| Compound | Case | Method | Remark | Enthalpy at 298 K relative to the separated reactants [kJ/mol] |
|---|---|---|---|---|
| the reactant complex of the gas-phase abstraction Ru(cymene)(tmm) + CH3 → Ru(cyclo[C(CH(CH2)(CH3))CHCHC(CH3)CHCH])(tmm) + CH4 | doublet; cymene: p-cymene, tmm: trimethylenemethane | ωB97M-V//ωB97X-D3(BJ) | not checked against measurements | -4.9 |